Calculated properties

* La2Al2Br (space group P63/mmc): DFT-PBEsol calculated E$_{gap}$ 0.00 eV